DFT results

When a Cd-for-Cu substitution (Cd_{Cu}) in MnCo2CuN (#10) (1 in 6) is calculated with r²SCAN, the unit-cell parameter a is 3.750 Å, the unit-cell edge length b is 3.750 Å, the cell parameter along the c axis is 3.899 Å, the mean distance between the dopant and its 12 nearest neighbours is 2.748 Å and the volumetric strain based on volume per atom is 1.440 %. When Hf4GeC2Bi (#187) is calculated with r²SCAN, the unit-cell parameter a is 3.363 Å and the cell parameter along the c axis is 13.87 Å. When Pt3B (#17) is calculated with r²SCAN, the unit-cell parameter a is 3.829 Å, the unit-cell edge length b is 7.265 Å and the cell parameter along the c axis is 3.964 Å. When Sr3CaFe4O12 (#123) is calculated with r²SCAN, the unit-cell parameter a is 5.390 Å and the cell parameter along the c axis is 7.607 Å.